Q: What does vdW-DF3-opt2 give for KrCl2 (P42/mnm)?
A: The average volume per atom is 41.1 Å^3/atom.

Q: What does HSE06 give for Sr3Cu2Mg2P4 (No. 164)?
A: The computed smallest valence-to-conduction band gap at the same k-point is 1.716 eV, the hole eff. mass (directional harmonic avg.) is 0.232 m0, the shear modulus (VRH average) is 46.77 GPa, the VRH-averaged elastic modulus E is 112.4 GPa, the elastic stiffness c11 is 136.7 GPa and the elastic stiffness c12 is 35.75 GPa.